- monoclinic RhNbO$_4$ (space group No. 13), (010)-oriented surface, 5.7 Å thick film: MACE-MPA-0 (machine-learned potential) surface energy per unit area 0.9 J m⁻²
- Ta2W3Al6 (space group Amm2): PET-OMAD-S (machine-learned potential) (remark: doubtful: the cell and its end members may not have kept one structure) formation energy referenced to the Cmmm phases of Ta$_5$Al$_6$ and W$_5$Al$_6$ 1.005 meV atom⁻¹
- tetragonal SrLaAs$_2$O$_8$ (space group No. 82), neutral O vacancy (site 2 of 2), 24-atom cell, μ$_i$ = μ$_i$(pure element): r²SCAN+D4 E$_f$ -1.4 eV
- tetragonal Mn$_2$Fe$_4$MgZnN$_2$ (space group No. 139): DFT (LDA) (remark: doubtful: it includes the strain energy of another functional's geometry) formation energy referenced to the P4/mmm phases of MnFe$_2$ZnN and MnFe$_2$MgN 3.593 meV atom⁻¹
- monoclinic La$_2$AgF$_8$ (space group No. 12): SevenNet-l3i5 (machine-learned potential) (remark: without LO-TO splitting) highest optical phonon frequency at Γ 400 cm⁻¹
- orthorhombic In$_4$GaTe$_5$ (space group No. 71), (010)-oriented surface, 12.3 Å thick film: vdW-DF-cx work function Φ 4.5 eV
- monoclinic ScGaN$_2$ (space group No. 8): CHGNet 0.3.0 (machine-learned potential) V/N 13 Å3/atom
- tetragonal Ti$_5$Ru$_4$Pd (space group No. 123), (101)-oriented surface, 9.0 Å thick film: rev-vdW-DF2 work function Φ 4.1 eV
- Ti2Bi (space group I4/mmm): DFT (r2SCAN) average DOS within approximately ±0.2 eV of the Fermi level 1.048 states/eV per atom
- hexagonal NbWIr$_6$ (space group No. 187), Ti-for-W substitution, sublattice concentration 1/6: r²SCAN+rVV10 average DOS within approximately ±0.4 eV of the Fermi level 0.413 states/eV per atom
- trigonal Hf$_2$TiSnS$_8$ (space group No. 156), neutral H interstitial, 36-atom cell, μ$_i$ = μ$_i$(pure element): DFT (LDA) (remark: doubtful: it includes the strain energy of another functional's geometry) E$_f$ 0.4 eV
- MgCd2Y3PtCu2 (space group Amm2): PET-OMat-S (machine-learned potential) bulk modulus B 72 GPa
- monoclinic Li$_2$TiO$_3$ (space group No. 15): PET-OMat-S+D3(BJ) (machine-learned potential) V/N 8 Å3/atom
- monoclinic TiMnS$_4$ (space group No. 10): PBEsol+DMFT largest long-lived d-shell local moment in the paramagnetic state 2.930 μ_B, maximum instantaneous local moment of a d shell 3.198 μ_B
- orthorhombic NaO$_3$ (space group No. 44), (110)-oriented surface, 13.4 Å thick film: DFT (LDA) (remark: doubtful: it includes the strain energy of another functional's geometry) surface energy per unit area 0.2 J m⁻²
- orthorhombic LiSrAs (space group No. 62), (010)-oriented surface, 4.5 Å thick film: DFT-PBEsol electron affinity 2.4 eV
- TaFe4Cd (space group F-43m): vdW-DF-cx magnetic moment per atom 1.0 μB per atom
- trigonal Ba$_6$NiCu (space group No. 163), (10$\bar{1}$0)-oriented surface, 13.2 Å thick film: DFT (r2SCAN) average nearest-neighbor distance ⟨d$_{NN}$⟩ 3.101 Å, vertical distance between the film's topmost and bottommost nuclei 11.23 Å, smallest interatomic separation 2.978 Å
- monoclinic CdHg$_2$Se$_2$Te (space group No. 8): DFT (r2SCAN) unit-cell parameter a 7.709 Å, lattice parameter b 13.34 Å, lattice constant c 7.305 Å
- orthorhombic La$_5$Ga$_2$ (space group No. 72): r²SCAN+SOC (remark: doubtful: it includes the strain energy of another functional's geometry) E$_f$ -0.4 eV atom⁻¹
- orthorhombic RuRhPtAl$_3$ (space group No. 38), (010)-oriented surface, 6.2 Å thick film: mBEEF work function Φ 5.0 eV
- tetragonal IrAu$_8$ (space group No. 139), (110)-oriented surface, 6.1 Å thick film: DFT-PBEsol surface energy per unit area 1.3 J m⁻²
- monoclinic CdHgSTe (space group No. 6): r²SCAN+D3(BJ)-ATM computed energy gap between occupied and unoccupied states 0.083 eV
- hexagonal Zr$_4$InGeN$_2$ (space group No. 187), neutral Ge-on-In antisite, calculated in a cell of 32 atoms: DFT (r2SCAN) average DOS within approximately ±0.4 eV of the Fermi level 0.434 states/eV per atom
- cubic Pd$_2$AuZn (space group No. 225), (110)-oriented surface, 6.6 Å thick film: WC (remark: doubtful: it includes the strain energy of another functional's geometry) surface energy per unit area 1.6 J m⁻²
- trigonal Ru$_2$Co$_7$Cu$_7$ (space group No. 156): DFT (r2SCAN) unit-cell parameter a 2.545 Å, lattice constant c 33.12 Å
- K2HSBr (space group P21/m): DFT-PBEsol transverse acoustic velocity v$_T$ in polycrystalline form 1.654 km s⁻¹, Debye temperature (elastic) 182.6 K
- hexagonal LaAuGe (space group No. 187), Zn-for-Ge substitution, sublattice concentration 1/12: DFT (r2SCAN) average DOS within approximately ±0.4 eV of the Fermi level 0.568 states/eV per atom
- monoclinic In$_5$P$_2$As$_2$Sb (space group No. 8), (010)-oriented surface, 4.3 Å thick film: DFT (r2SCAN) surface energy per unit area 0.5 J m⁻²
- tetragonal BaScP (space group No. 129), (101)-oriented surface, 7.8 Å thick film: DFT-PBEsol surface energy per unit area 0.9 J m⁻²
- Mn2Fe2NiPd2 (space group I4mm): DFT-PBEsol ρ$_{calc}$ 9.645 g/cc, average nearest-neighbor distance ⟨d$_{NN}$⟩ 2.444 Å, unit-cell parameter a 2.821 Å, lattice constant c 21.34 Å, average distance between Pd and its 11 nearest neighbours 2.718 Å, average distance between Ni and its 11 nearest neighbours 2.558 Å
- V5Si (space group Cmmm), (100) surface, 6.1 Å film: MVS computed E$_g$ 0.0 eV